At the r²SCAN + SOC level, Fr3Lu(PO4)2 (P-3m1) shows a spin splitting ΔE_VB of 0.00 meV, a valence-band linear Rashba/Dresselhaus spin-splitting coefficient of 0.00 eV Å, a spin-splitting energy ΔE (CB) of 0.00 meV and a conduction-band spin-splitting coefficient α of 0.00 eV Å.

At the r²SCAN + SOC level, tetragonal Li2Ti2CoIrGe2 (P-4m2, No. 115) shows a spin splitting ΔE_VB of 0.00 meV and a spin-splitting energy ΔE (CB) of 37 meV.

According to r²SCAN + SOC, TlAuH2F8 (P-1) has a spin splitting ΔE_VB of 0.00 meV, a valence-band linear Rashba/Dresselhaus spin-splitting coefficient of 0.00 eV Å, a spin-splitting energy ΔE (CB) of 0.00 meV and a conduction-band spin-splitting coefficient α of 0.00 eV Å.

According to r²SCAN + SOC, rhombohedral barium lutetium bismuth oxide Ba2LuBiO6 (R-3, No. 148) has a spin splitting ΔE_VB of 0.00 meV, a valence-band linear Rashba/Dresselhaus spin-splitting coefficient of 0.00 eV Å, a spin-splitting energy ΔE (CB) of 0.00 meV and a conduction-band spin-splitting coefficient α of 0.00 eV Å.

At the r²SCAN + SOC level, triclinic C18H17ClN2O2 (P-1, No. 2) shows a spin splitting ΔE_VB of 0.00 meV, a valence-band linear Rashba/Dresselhaus spin-splitting coefficient of 0.00 eV Å, a spin-splitting energy ΔE (CB) of 0.00 meV and a conduction-band spin-splitting coefficient α of 0.00 eV Å.

At the r²SCAN + SOC level, rhombohedral Ca2CuO2I (R-3m, No. 166) shows a spin splitting ΔE_VB of 0.00 meV, a valence-band linear Rashba/Dresselhaus spin-splitting coefficient of 0.00 eV Å, a spin-splitting energy ΔE (CB) of 0.00 meV and a conduction-band spin-splitting coefficient α of 0.00 eV Å.

At the r²SCAN + SOC level, monoclinic cesium potassium gold antimonide Cs3KAu2Sb2 (Pm, No. 6) shows a spin splitting ΔE_VB of 12 meV, a valence-band linear Rashba/Dresselhaus spin-splitting coefficient of 0.13 eV Å, a spin-splitting energy ΔE (CB) of 6 meV and a conduction-band spin-splitting coefficient α of 0.16 eV Å.

At the r²SCAN + SOC level, tetragonal Cs2SeCl4 (I4/mmm, No. 139) shows a spin splitting ΔE_VB of 0.00 meV, a valence-band linear Rashba/Dresselhaus spin-splitting coefficient of 0.00 eV Å, a spin-splitting energy ΔE (CB) of 0.00 meV and a conduction-band spin-splitting coefficient α of 0.00 eV Å.

According to r²SCAN + SOC, triclinic Cs2Al2O(PO4)2 (P-1, No. 2) has a spin splitting ΔE_VB of 0.00 meV, a valence-band linear Rashba/Dresselhaus spin-splitting coefficient of 0.00 eV Å, a spin-splitting energy ΔE (CB) of 0.00 meV and a conduction-band spin-splitting coefficient α of 0.00 eV Å.

According to r²SCAN + SOC, Fr5AgPoO2 (P4/mmm) has a spin splitting ΔE_VB of 0.00 meV, a valence-band linear Rashba/Dresselhaus spin-splitting coefficient of 0.00 eV Å, a spin-splitting energy ΔE (CB) of 0.00 meV and a conduction-band spin-splitting coefficient α of 0.00 eV Å.

According to r²SCAN + SOC, hexagonal SrAs2O6 (P63/mcm, No. 193) has a spin splitting ΔE_VB of 0.00 meV, a valence-band linear Rashba/Dresselhaus spin-splitting coefficient of 0.00 eV Å, a spin-splitting energy ΔE (CB) of 0.00 meV and a conduction-band spin-splitting coefficient α of 0.00 eV Å.

At the r²SCAN + SOC level, orthorhombic actinium bismuth protactinium oxide AcBiPa2O8 (Pmmm, No. 47) shows a spin splitting ΔE_VB of 0.00 meV, a valence-band linear Rashba/Dresselhaus spin-splitting coefficient of 0.00 eV Å, a spin-splitting energy ΔE (CB) of 0.00 meV and a conduction-band spin-splitting coefficient α of 0.00 eV Å.

At the r²SCAN + SOC level, tetragonal indium selenide In2Se3 (I41md, No. 109) shows a spin splitting ΔE_VB of 0.00 meV and a spin-splitting energy ΔE (CB) of 0.00 meV.

According to r²SCAN + SOC, triclinic C2H6BF4N5 (P-1, No. 2) has a spin splitting ΔE_VB of 0.00 meV, a valence-band linear Rashba/Dresselhaus spin-splitting coefficient of 0.00 eV Å, a spin-splitting energy ΔE (CB) of 0.00 meV and a conduction-band spin-splitting coefficient α of 0.00 eV Å.

At the r²SCAN + SOC level, orthorhombic C7H4BrF2NO (P212121, No. 19) shows a spin splitting ΔE_VB of 8 meV and a spin-splitting energy ΔE (CB) of 0.00 meV.

According to r²SCAN + SOC, monoclinic LiPb2B5O10 (P21/m, No. 11) has a spin splitting ΔE_VB of 0.00 meV, a valence-band linear Rashba/Dresselhaus spin-splitting coefficient of 0.00 eV Å, a spin-splitting energy ΔE (CB) of 0.00 meV and a conduction-band spin-splitting coefficient α of 0.00 eV Å.

According to r²SCAN + SOC, tetragonal strontium copper sulfide SrCu2S2 (I4/mmm, No. 139) has a spin splitting ΔE_VB of 0.00 meV, a valence-band linear Rashba/Dresselhaus spin-splitting coefficient of 0.00 eV Å, a spin-splitting energy ΔE (CB) of 0.00 meV and a conduction-band spin-splitting coefficient α of 0.00 eV Å.

According to r²SCAN + SOC, monoclinic calcium scandium tantalum nitride Ca2ScTaN4 (P2/m, No. 10) has a spin splitting ΔE_VB of 0.00 meV, a valence-band linear Rashba/Dresselhaus spin-splitting coefficient of 0.00 eV Å, a spin-splitting energy ΔE (CB) of 0.00 meV and a conduction-band spin-splitting coefficient α of 0.00 eV Å.

At the r²SCAN + SOC level, monoclinic magnesium arsenide MgAs2 (P21/c, No. 14) shows a spin splitting ΔE_VB of 0.00 meV, a valence-band linear Rashba/Dresselhaus spin-splitting coefficient of 0.00 eV Å, a spin-splitting energy ΔE (CB) of 0.00 meV and a conduction-band spin-splitting coefficient α of 0.00 eV Å.

At the r²SCAN + SOC level, tetragonal BaMgAsF (P4/nmm, No. 129) shows a spin splitting ΔE_VB of 0.00 meV, a valence-band linear Rashba/Dresselhaus spin-splitting coefficient of 0.00 eV Å, a spin-splitting energy ΔE (CB) of 0.00 meV and a conduction-band spin-splitting coefficient α of 0.00 eV Å.

According to r²SCAN + SOC, tetragonal Tl3InAt4 (I4/mmm, No. 139) has a spin splitting ΔE_VB of 0.00 meV, a valence-band linear Rashba/Dresselhaus spin-splitting coefficient of 0.00 eV Å, a spin-splitting energy ΔE (CB) of 0.00 meV and a conduction-band spin-splitting coefficient α of 0.00 eV Å.

At the r²SCAN + SOC level, orthorhombic Te6O11Cl2 (Cmcm, No. 63) shows a spin splitting ΔE_VB of 0.00 meV, a valence-band linear Rashba/Dresselhaus spin-splitting coefficient of 0.00 eV Å, a spin-splitting energy ΔE (CB) of 0.00 meV and a conduction-band spin-splitting coefficient α of 0.00 eV Å.

According to r²SCAN + SOC, monoclinic sodium lead bismuth oxide NaPbBiO3 (P21/m, No. 11) has a spin splitting ΔE_VB of 0.00 meV, a valence-band linear Rashba/Dresselhaus spin-splitting coefficient of 0.00 eV Å, a spin-splitting energy ΔE (CB) of 0.00 meV and a conduction-band spin-splitting coefficient α of 0.00 eV Å.

At the r²SCAN + SOC level, orthorhombic Na2Cd(PO4)F (Pnma, No. 62) shows a spin splitting ΔE_VB of 0.00 meV, a valence-band linear Rashba/Dresselhaus spin-splitting coefficient of 0.00 eV Å, a spin-splitting energy ΔE (CB) of 0.00 meV and a conduction-band spin-splitting coefficient α of 0.00 eV Å.